Computed values

At the DFT (r2SCAN) level, BiInO4(210) surface (P-421m, No. 113) shows a surface energy γ of 1.09 J/m².